DFT results

Formula, Space group, Case, Theory, Remark, Result, experiment
Cs2U2O7, C2/m, at 300 kelvin, r²SCAN, -, frequency at which the normalised accumulated lattice thermal conductivity reaches 50% 89 cm-1; frequency at which the normalised accumulated lattice thermal conductivity reaches 90% 530 cm-1, -
AuInTe2, I-42m, -, HSE06 + SOC, -, intrinsic S at T = 900 K (DOS scattering model) -911 μV K⁻¹, -
GeSbTe3, R-3, electrons, HSE06 + SOC, -, Seebeck coefficient S at T = 600 K and doping concentration 1e+18 cm⁻³ -275 μV K⁻¹; Seebeck coefficient S at T = 600 K and doping concentration 1e+19 cm⁻³ -164 μV K⁻¹; Seebeck coefficient S at T = 600 K and doping concentration 1e+20 cm⁻³ -138 μV K⁻¹, -
Ca3MgSe4, P4/mmm, -, r2SCAN+rVV10, -, "single-axis rms displacement u_rms (Ca, 298 K) 0.093 Å; single-axis rms displacement u_rms (Mg, 298 K) 0.161 Å; single-axis rms displacement u_rms (Se, 298 K) 0.095 Å", -
SrBiO3, R-3c, conduction electrons, r2SCAN + SOC, "The undoped crystal's own electrons and holes change the coefficient by 10 μV/K or more up to 10²¹ per cm³ at 300 K, up to 10²¹ at 600 K and up to 10²¹ at 900 K, and the second set's often at heavier doping and lower temperature too. Those values, of which some even have their sign reversed, hang on the overlap, and on giving electrons and holes the same relaxation time. r2SCAN can close a real gap. HSE06 gives these bands no gap", Seebeck coefficient S at T = 300 K and doping concentration 1e+18 cm⁻³ 5 μV K⁻¹; Seebeck coefficient S at T = 300 K and doping concentration 1e+19 cm⁻³ 5 μV K⁻¹; Seebeck coefficient S at T = 300 K and doping concentration 1e+20 cm⁻³ 5 μV K⁻¹; Seebeck coefficient S at T = 300 K and doping concentration 1e+21 cm⁻³ 5 μV K⁻¹, -
CdSe, R3m, at 300 kelvin, r2SCAN+rVV10, -, a-axis phonon thermal conductivity κ_ph 5.0 W/(m·K); κ_L along b 5.0 W/(m·K); phonon thermal conductivity parallel to c 5.5 W/(m·K), "CdSe (hexagonal, P63mc): thermal conductivity 6.9 W/(m K) (single crystal, along c); CdSe (hexagonal, point group 6mm, P63mc): thermal conductivity 6.2 W/(m K) (single crystal, in the basal plane, 293 K)"
Pb9(ClO4)2F16, R-3, -, r2SCAN+rVV10 and r2SCAN, -, wavenumber of the most intense infrared band 1098 cm-1; integrated intensity of the strongest infrared absorption band 2926 km/mol; sum of infrared (IR) band intensities 13671 km/mol; maximum polar LO phonon wavenumber 1140 cm-1, -
CuSbAs2, I-42d, at 300 kelvin, r2SCAN+rVV10, -, a-axis phonon thermal conductivity κ_ph 10 W/(m·K); κ_L along b 10 W/(m·K); phonon thermal conductivity parallel to c 9.6 W/(m·K), -
Er(OH)3, P6_3/m, -, r²SCAN, -, wavenumber of the most intense infrared band 154 cm-1; integrated intensity of the strongest infrared absorption band 1318 km/mol; sum of infrared (IR) band intensities 3016 km/mol; maximum polar LO phonon wavenumber 3804 cm-1, -
SnSiS3, P21/c, at 300 K, r2SCAN+rVV10, -, median group speed of heat-carrying modes in the direction of poorest heat conduction 1.3 km s⁻¹; median relaxation time of heat-carrying phonons along the lowest-κ direction 27 ps, -
monetite (CaHPO4), P1, conduction electrons, HSE06 + SOC, -, Seebeck coefficient S at T = 600 K and doping concentration 1e+18 cm⁻³ -498 μV K⁻¹; Seebeck coefficient S at T = 600 K and doping concentration 1e+19 cm⁻³ -302 μV K⁻¹; Seebeck coefficient S at T = 600 K and doping concentration 1e+20 cm⁻³ -128 μV K⁻¹, -
K2Cu2GeS4, P2/c, -, r²SCAN, -, "single-axis rms displacement u_rms (K, 298 K) 0.154 Å; single-axis rms displacement u_rms (Cu, 298 K) 0.156 Å; single-axis rms displacement u_rms (Ge, 298 K) 0.101 Å; single-axis rms displacement u_rms (S, 298 K) 0.115 Å", -